First-principles data

At the optB88-vdW//rev-vdW-DF2 level, the reaction chd* → cyclo[CH2CHCHCHCHCH]* + H* on Ru(0001) precovered with 1.9 chd per nm² (1.59 nm² cell, chd: 1,3-cyclohexadiene) (remark: the same calculation in rev-vdW-DF2 missed its lab check on clean surfaces' barriers; the clean surface's cell may differ in width) shows an energy of the transition state less that on the clean surface, both relative to the gas of 0.45 eV. At the RPBE//rev-vdW-DF2 level, H transfer from adsorbed HCOOH to the surface, leaving adsorbed COOH, on Rh(111) already bearing 1.9 MeCp ligands per square nanometer (surface cell area 1.57 nm²) (remark: the clean surface's cell may differ in width; the clean surface's value is doubtful) shows an energy of the transition state less that on the clean surface, both relative to the gas of 0.06 eV. According to rev-vdW-DF2, BH$_{3}$* + F* → BH$_{2}$* + HF* on Mo(321) predosed to 10.8 F per nm² (surface cell area 1.11 nm²) (remark: this method missed its lab check on clean surfaces' barriers; it binds differently on the clean surface) has an energy of the transition state less that on the clean surface, both relative to the gas of 1.92 eV. At the optB88-vdW//rev-vdW-DF2 level, the reaction Ir(C2H4)2(acac)* → Ir(C2H4)(acac)* + C2H4* on Ir(211) precovered with 7.7 CO per nm² (1.82 nm² cell, acac: acetylacetonate) (remark: the same calculation in rev-vdW-DF2 missed its lab check on clean surfaces' barriers; DFT didn't follow the whole path; the clean surface's value is doubtful; it binds differently on the clean surface) shows an energy of the transition state less that on the clean surface, both relative to the gas of 3.13 eV. According to RPBE//rev-vdW-DF2, Si$_{2}$H$_{6}$* → SiH$_{3}$SiH$_{2}$* + H* on Si-terminated C54-TiSi$_{2}$(111) with 15.4 F/nm² preadsorbed (surface cell area 1.36 nm²) (remark: the layer has a lower arrangement that the search missed; the surface itself rearranges; counts from the reactant's rearranged layer; the top may be too high, as its layer is in a higher form than the reactant's; may include a further rebuilding of the surface; it binds differently on the clean surface) has an energy of the transition state less that on the clean surface, both relative to the gas of 2.22 eV. At the optB88-vdW//rev-vdW-DF2 level, adsorbed SiH$_{2}$Cl$_{2}$ → adsorbed SiHCl$_{2}$ + adsorbed H on Ni/Si-terminated NiSi(111) bearing 1.3 iPr-amd ligands per nm² (1.54 nm² cell, iPr-amd: N,N'-diisopropylacetamidinate) (remark: the same calculation in rev-vdW-DF2 missed its lab check on clean surfaces' barriers; the saddle is mainly another motion than the bond's breaking; the clean surface's cell may differ in width) shows an energy of the transition state less that on the clean surface, both relative to the gas of -0.23 eV. According to optB88-vdW//rev-vdW-DF2, the surface reaction SiH$_{2}$Cl$_{2}$_ad → SiH$_{2}$Cl_ad + Cl_ad on Si-terminated Mo$_{3}$Si(110) in the presence of 7.4 coadsorbed Br per nm² (surface cell area 1.35 nm²) (remark: the same calculation in rev-vdW-DF2 missed its lab check on clean surfaces' barriers; it binds differently on the clean surface) has an energy of the transition state less that on the clean surface, both relative to the gas of 3.25 eV. According to r2SCAN+rVV10//rev-vdW-DF2, the decomposition of Co(CH$_{2}$CHCH$_{2}$)(CO)$_{3}$* to Co(CH$_{2}$CHCH$_{2}$)(CO)$_{2}$* + CO* on H-covered Co/Si-terminated CoSi(100) at 15.4 H/nm² (surface cell area 1.56 nm²) (remark: the same calculation in rev-vdW-DF2 missed its lab check on clean surfaces' barriers; the slab's lower magnetic state isn't used; the clean surface's value is doubtful) has an energy of the transition state less that on the clean surface, both relative to the gas of 1.44 eV.